DFT results

Crystal	Case	Functional	Remark	IIR per cell (E ⊥ surface) [km/mol]
OH-terminated α-cristobalite SiO₂(101) with 4.9 single Si-OH groups per nm²	band of the umbrella of CH3 bonded to C (6 modes per cell) at the reacting site after the step O-H* + Hf(OiPr)4 → O-Hf(OiPr)3* + iPrOH, 1.6 nm² cell	r²SCAN+rVV10	not checked against measurements; the product may have lower forms	22